Computed values

MACE-MPA-0 (machine-learned potential) run on PtSiS in Pca21, No. 29 finished: average volume per atom = 17 Å3/atom
LAK run on Au2CuSn in Fm-3m, No. 225, at 6 GPa finished: average volume per atom = 18 Å3/atom
DFT (PBEsol) run on K6Fe2O5 in Cm, No. 8 finished: average volume per atom = 19 Å3/atom
TPSS run on LaPdPb in P-6m2 finished: average volume per atom = 26 Å3/atom
r2SCAN meta-GGA run on TiVN2 in C2/m, +1.5% uniaxial strain along [001] finished: average volume per atom = 9 Å3/atom
SevenNet-l3i5 (machine-learned potential) run on HfNbRuNi in P4mm, No. 99 finished: average volume per atom = 17 Å3/atom
PET-OMAD-S (machine-learned potential) run on ordered Mg0.25Cd0.5Zn0.25Te in R3m, No. 160 finished: average volume per atom = 32 Å3/atom
vdW-DF run on SnZrBr6 in C2/m, No. 12 finished: average volume per atom = 37 Å3/atom